Ba2MgV2O8 in R-3m / r2SCAN+D3(BJ) / volume 14 Å³ per atom
Hf2CN4 in P-3m1 / PET-OMat-S (machine-learned potential) / volume 12 Å³ per atom
Hf3Se4Te2 in C2/m / r2SCAN+D3(BJ) / volume 27 Å³ per atom
MoAl4 in R-3m / optB88-vdW / volume 16 Å³ per atom